First-principles data

rhombohedral Hg2Zn5S6Te in R3m, V_S (q = 0) (site 5 of 6), 42-atom simulation cell, with respect to the elemental phases by DFT (PBEsol) => E_f 3.80 eV
orthorhombic AgCu6 in Immm, (110) face, 6.3 Å thick film by r2SCAN+SOC => E_vac − E_F 4.74 eV
monoclinic Ba6PtS5 in C2/m, V_Ba (q = 0) (site 2 of 2), 36-atom simulation cell, with respect to the elemental phases by MACE-MPA-0+D3(BJ) (machine-learned potential) => E_f 3.90 eV
Si2SSe3 in C2/m by rVV10 => conduction-band effective mass 0.64 m0
hexagonal MgFe2 in P63/mmc by SCAN+rVV10 => near-Fermi-level density of states (DOS, window half-width ≈ 0.4 eV) 0.798 states/eV per atom, spin polarisation in the vicinity of the Fermi level -52.06 %, largest on-site spin moment 2.667 μ_B
orthorhombic BaSr2O3 in Immm by r2SCAN-L => calculated band-gap energy 2.67 eV
In2Se5 in Cc by HSE06+D3 => lattice constant a 4.110 angstrom, lattice parameter b 15.73 angstrom, lattice constant c 12.49 angstrom, density 5.157 g/cm^3, average nearest-neighbour interatomic distance 2.487 angstrom, angle β between the conventional lattice vectors a and c 95.21 °
Ta2RuN3 in P-62m, (10-10) surface, 13.3 Å film by HSE12 => calculated band-gap energy 0.00 eV
orthorhombic CoTeBr in Pmmn, freestanding sheet, 2-layer stack by PBEsol+SOC => E_vac − E_F 5.64 eV
triclinic TiHf2NbO8 in P1, V_O (q = 0) (site 4 of 4), 36-atom simulation cell, with respect to the elemental phases by DFT (PBEsol) => E_f 5.83 eV
orthorhombic MgY2 in Cmcm by r2SCAN meta-GGA => near-Fermi-level density of states (DOS, window half-width ≈ 0.2 eV) 1.064 states/eV per atom
monoclinic CaSn2Se3 in C2/m by DFT (PBEsol) (remark: doubtful: it relaxed to a cell whose proportions differ from the given one's by over 8%) => conduction-band effective mass 0.16 m0